At the DFT (r2SCAN) level, tetragonal Pt₃PdCo₂ (P4/mmm, #123) shows a mean imaginary part of the interband dielectric function from 800 to 2500 nm of 54.
According to DFT (r2SCAN), tetragonal ZnPtRhZr (I-4m2, #119) has a mean imaginary part of the interband dielectric function from 800 to 2500 nm of 20.
According to DFT (r2SCAN), monoclinic NiHf₂GeSi (C2/m, #12) has a mean imaginary part of the interband dielectric function from 800 to 2500 nm of 27.
According to DFT (r2SCAN), monoclinic Pt₃RhTi₄ (Pm, #6) has a mean imaginary part of the interband dielectric function from 800 to 2500 nm of 29.
According to DFT (r2SCAN), tetragonal Rh₅ZrSc₂Si₂ (P4/mbm, #127) has a mean imaginary part of the interband dielectric function from 800 to 2500 nm of 29.
At the DFT (r2SCAN) level, Sr2InGa2 (C2/m) shows a mean imaginary part of the interband dielectric function from 800 to 2500 nm of 21.
At the DFT (r2SCAN) level, hexagonal Ga₂Pd₆As (P-62m, #189) shows a mean imaginary part of the interband dielectric function from 800 to 2500 nm of 25.
At the DFT (r2SCAN) level, tetragonal Al₄Ga₃PdSr₂ (P-4m2, #115) shows a mean imaginary part of the interband dielectric function from 800 to 2500 nm of 28.
According to DFT (r2SCAN), Ba2MgZn3Si4 (P-4m2) has a mean imaginary part of the interband dielectric function from 800 to 2500 nm of 14.
At the DFT (r2SCAN) level, trigonal Pt₂RuSc₃ (P-3m1, #164) shows a mean imaginary part of the interband dielectric function from 800 to 2500 nm of 24.
According to DFT (r2SCAN), orthorhombic AgPt₃Sr₄ (Pmm2, #25) has a mean imaginary part of the interband dielectric function from 800 to 2500 nm of 12.
According to DFT (r2SCAN), tetragonal InRu₄Ti₅ (P4/mmm, #123) has a mean imaginary part of the interband dielectric function from 800 to 2500 nm of 40.
At the DFT (r2SCAN) level, tetragonal Ni₄Ti₅P₄ (I4/m, #87) shows a mean imaginary part of the interband dielectric function from 800 to 2500 nm of 36.
At the DFT (r2SCAN) level, tetragonal PtRu₄Zr₅ (P4/mmm, #123) shows a mean imaginary part of the interband dielectric function from 800 to 2500 nm of 36.
At the DFT (r2SCAN) level, GdURu2 (P4/mmm) shows a mean imaginary part of the interband dielectric function from 800 to 2500 nm of 48.
At the DFT (r2SCAN) level, orthorhombic VTa₅ (Cmcm, #63) shows a mean imaginary part of the interband dielectric function from 800 to 2500 nm of 46.
At the DFT (r2SCAN) level, Hf4PtAg (P4/mmm) shows a mean imaginary part of the interband dielectric function from 800 to 2500 nm of 35.
At the DFT (r2SCAN) level, hexagonal Pb₃InZr₅ (P6₃/mcm, #193) shows a mean imaginary part of the interband dielectric function from 800 to 2500 nm of 27.
According to DFT (r2SCAN), tetragonal In₄Rb (I4/mmm, #139) has a mean imaginary part of the interband dielectric function from 800 to 2500 nm of 19.
At the DFT (r2SCAN) level, La2Ir3Ge (R-3m) shows a mean imaginary part of the interband dielectric function from 800 to 2500 nm of 43.
At the DFT (r2SCAN) level, tetragonal InZrSc₂O (P4/mmm, #123) shows a mean imaginary part of the interband dielectric function from 800 to 2500 nm of 23.
According to DFT (r2SCAN), orthorhombic Pt₃Ba₂ (Cmce, #64) has a mean imaginary part of the interband dielectric function from 800 to 2500 nm of 18.
According to DFT (r2SCAN), orthorhombic Sn₃Ca₂Sr₅N₂ (Cmmm, #65) has a mean imaginary part of the interband dielectric function from 800 to 2500 nm of 7.5.
According to DFT (r2SCAN), tetragonal GaRh₄Sc₂Ge (P4/mmm, #123) has a mean imaginary part of the interband dielectric function from 800 to 2500 nm of 16.